Task: estimate the r2SCAN ΔSCF on r2SCAN+rVV10 geometries result for a surface Al atom (bonded to 4 O; 2.4 Å below the adsorbate-free surface's top heavy atom) beside intact adsorbed BCl3 on clean amorphous Al2O3 surface (coverage 0.90 × 10¹⁴ cm⁻²) (remark: its lab check passed, but had no case like this; one small patch, and a learned potential made the glass; its calibration, in a metal, may not carry over; at best metastable, as a reacted form is lower; a bond of the surface opens).
Answer: core-level Al 2p3/2 binding energy (from the vacuum level of the adsorbate-free surface, calibrated to one measured line) 80.22 eV

Q: What does r2SCAN+rVV10 give for non-polar orthorhombic (Pbcn) ZrO2 with S on 6.25% of the anion sites (Zr32O60S4 supercell, zero stress)?
A: The mean Bader charge of Zr is 2.66 e, the mean Bader charge of O is -1.34 e and the mean Bader charge of S is -1.18 e.

Q: What does r2SCAN give for a Sc–Hf defect pair (Sc_Zr–Hf_Zr) in baddeleyite (zirconia) (charge state -1)?
A: The Bader charge of O (mean over 2 atoms 3.6 Å from the defect's centre) is -1.30 e, the Bader charge of Zr (one atom 3.9 Å from the defect's centre) is 2.65 e, the Bader charge of Zr (one atom 4.0 Å from the defect's centre) is 2.65 e and the Bader charge of Zr (one atom 5.1 Å from the defect's centre) is 2.65 e.

Task: estimate the r2SCAN result for a N–Si defect pair (N_i–Si_Ga) in wurtzite gallium nitride (charge +1, Cs symmetry, local vibrational mode: the 2nd highest of 11, shared by the defect's N and Si).
Answer: share of the mode's kinetic energy (on the defect's N) 0.62, share of the mode's kinetic energy (on the defect's Si) 0.25, share of the mode's kinetic energy (on an N 1.35 Å from the defect's N) 0.08 and angle of the motion from the c axis (for the defect's N) 42 degrees

Task: estimate the vdW-DF2 result for SiH2Cl2 adsorbed on bare tetragonal W2N(001), of the β-Mo2N type (coverage 0.68 per nm², reacted: split into SiCl (on W), 2 × H (on W) and Cl (on W), 2 Si-H and 1 Si-Cl bonds opened) (remark: the same calculation in r2SCAN+rVV10 missed its lab check; the surface is metastable, as it has a lower form; other products may be lower).
Answer: reactive adsorption energy from the gas (negative if exothermic) -3.39 eV

Q: What does PBEsol on r2SCAN+rVV10 geometries give for a short-circuited TaN(111)/Hf0.5Zr0.5O2(001)/TaN(111) capacitor with a polar Pca2_1 film and Ta-terminated electrodes (8 cation planes thick, ordered alloy, rock-salt TaN strained to fit the film, abrupt single-domain model, polarization counted from cubic fluorite, with 1/2 N added for each outermost cation at its top interface, at the bottom electrode) (remark: the same calculation in r2SCAN+rVV10 missed its lab check; an electrode reconstructed; includes any change in the interface's bonding)?
A: The change in the electron barrier on polarization switching (pointing away from the electrode minus toward it) is -0.68 eV.

Q: What does RPBE//rev-vdW-DF2 give for Zr(CH3NCH2) adsorbed on Al-terminated D023-ZrAl3(110) (remark: the same calculation in rev-vdW-DF2 missed its lab check)?
A: The formation energy (against Zr(s), CH4(g), NH3(g) and H2(g)) is 2.19 eV.

Task: estimate the LAK on r2SCAN geometries result for an O atom (bonded to 2 In and 1 Ga; to 3 In and 1 Ga without the defect; 3.21 Å from the defect) at an O vacancy holding two H (charge +2; as one H on metal and a hydroxyl; the missing O was bonded to 2 Ga and 1 Zn; nearest metals Ga at 1.8 Å, Zn at 1.9 Å, Ga at 2.8 Å, Ga at 3.2 Å and In at 3.5 Å) in amorphous In-Ga-Zn oxide (In:Ga:Zn = 10:1:1) (remark: such values missed their lab check; a learned potential made the glass).
Answer: quadrupole coupling C_Q of ¹⁷O 4.18 MHz

Task: estimate the r2SCAN result for an O atom (bonded to 2 In and 2 Ga; to 2 In and 1 Ga without the defect; 2.73 Å from the defect) at interstitial H (charge -1; as H on metal; nearest metals Zn at 1.8 Å, In at 1.8 Å, In at 2.7 Å, Zn at 3.3 Å and Zn at 3.3 Å) in amorphous In-Ga-Zn-O (In:Ga:Zn = 3:2:1) (remark: not checked against measurements; a learned potential made the glass; usually not the lowest form at this charge; without the cell's charged background, about 0.2 eV higher per unit of positive charge; with the core hole its sign may differ).
Answer: initial-state O 1s binding-energy shift (relative to its element's mean in the defect-free film) 0.25 eV and initial-state O 1s binding-energy shift (relative to the same atom without the defect) 0.19 eV

Task: estimate the r2SCAN+rVV10 result for a loss peak (mostly the Si-O stretch of O bonded to Ge and Si; the higher in wavenumber of 2 such) in the infrared difference spectrum (after less before, reacting groups only, field normal to the surface, 20 cm-1 line width) of the step Ge-O-H* + HfCl4 → Ge-O-HfCl3* + HCl (earlier: GeCl4 binds at O-H and loses Cl as HCl, then H2O replaces the grafted group's Cl with OH, releasing HCl (three times)) on α-cristobalite SiO2(101) with 4.9 single silanols per nm² (1.6 nm² cell) (remark: not checked against measurements; the product may have lower forms).
Answer: infrared intensity lost (per cell, as that of one line of the same height) 280 km/mol

Task: estimate the rev-vdW-DF2 result for the band of the O-H stretch of OH bonded to Hf (one mode per cell) at the reacting site before the step O-H* + AlEt3 → O-AlEt2* + C2H6 on hydroxylated m-HfO2(-111) surface (OH coverage: 2.3 nm⁻² terminal, 2.3 nm⁻² bridging) (1.3 nm² supercell).
Answer: mean length of the stretching bonds 0.972 Å

Q: What does RPBE//rev-vdW-DF2 give for the reaction CH3* → CH2* + H* on Al-terminated Al3Ti(110) precovered with 12.1 C per nm² (1.4 nm² cell) (remark: the layer has a lower arrangement that the search missed; the surface itself rearranges; counts from the reactant's rearranged layer; the search may have missed a lower arrangement of the layer; may include a further rebuilding of the surface)?
A: The energy of the transition state less that on the clean surface, both relative to the gas is -0.53 eV.

Q: What does BEEF-vdW on rescaled rev-vdW-DF2 geometries give for N absorbed interstitially just under the (100) surface of Rh (6 N adatoms per cell (10.4 nm⁻²), the most weakly bound one moved to its preferred subsurface site no deeper than 2.15 Å while the rest remain adsorbed) (remark: the same calculation in rev-vdW-DF2 missed its lab check on pure metals; a whole plane shifted sideways, so it may depend on the slab's size; metastable, as a structure with one of the layer's atoms under the surface lies lower; reference state: metastable, as a structure with two adatoms bonded lies lower)?
A: The energy relative to N on the surface is 0.27 eV.

Task: estimate the LC-ωPBE-D3(BJ)/SMD//B3LYP-D4 result for the Si-N bond-breaking step in wet etching of SiCN (modeled by the SiF3-N(CH3)SiH3 cluster) by liquid water (model with 3 extra explicit waters, reacting associatively in pure water) (remark: this method missed its lab check; ωB97M-V's Si-N barriers are far below those from measured etch rates).
Answer: Gibbs energy barrier at 25 °C (largest rise from the reactants or any minimum reached first) 41.1 kJ/mol and log10 of the Eyring rate per bond in s⁻¹ (25 °C, in pure water) 5.6

Task: estimate the PBEsol on HSE06 geometries result for Ti on Al's site next to interstitial H in wurtzite AlN (space group P63mc) (charge -1, spin 1/2, about Cs symmetry, nucleus: H with 1 Ti at 1.73 Å and 2 Al at 1.79 Å, part of the defect, 1.73 Å from the atom with the most spin).
Answer: isotropic ¹H hyperfine coupling a -19.7 MHz, axial ¹H hyperfine coupling b (A∥ = a + 2b) 10.9 MHz and net spin on the atom (in its Voronoi cell) 0.046 electrons

Task: estimate the PBEsol result for the band of the antisymmetric Ge-H stretch of GeH3 bonded to Si (4 modes per cell) at the reacting site after the step Ge2H6(g) → GeH3* + GeH3* (at two neighbouring top atoms (bare Si and bare Si)) on otherwise H-covered Si(111) (1.2 nm² cell) (remark: the product may have lower forms).
Answer: mean length of the stretching bonds 1.537 Å